A sheet of TiSnPtS6 [Cm] (1 layer) was studied in HSEsol, where its CBM depth below vacuum equals 5.05 eV.
Within DFT-PBEsol, a neutral Li vacancy in LiF2H [R-3m] (32-atom cell) is found to have a total magnetization of the cell of 1 μ_B and a maximum atom-resolved spin moment of 0.085 μ_B.